Simulation summary

At the r2SCAN+SOC level, a (100) slab of Zr-Au compound Zr8Au in I4/mmm (4.8-Å-thick slab) (remark: doubtful: it includes the strain energy of another functional's geometry) shows a surface energy per unit area of 1.83 J/m². At the MACE-MPA-0 (machine-learned potential) level, the Sc-Ru-In compound Sc5Ru4In in P4/mmm shows a volume per atom of 17.8 Å^3/atom.